Crystal; Theory; Remark; Reaction energy (each species adsorbed separately) [eV]
the reaction CNH2* → NH2* + C* on Co/Si-terminated CoSi2(110); rev-vdW-DF2; not checked against measurements; -0.33
HfBr4* + SiCl3* → HfBr3* + SiBrCl3* on the Si-terminated HfSi(210) surface, Miller indices referred to axes b < c < a; rev-vdW-DF2; this method puts whole depositions too far uphill; 2.21